Formula; Space group; System; Method; Remark; Change in defect formation energy at +2% biaxial strain in the (001) plane for charge state -1, with the Fermi level at the VBM [meV]
ordered Hf0.5Zr0.5O2; Pc; defect pair of a C atom occupying an O lattice site and an Y atom occupying a Hf lattice site, alloy with ordered site occupancies, energetically preferred defect structure taken separately for each charge; hybrid DFT (HSE06); "a charge isn't stable at this strain; not checked against measurements"; -139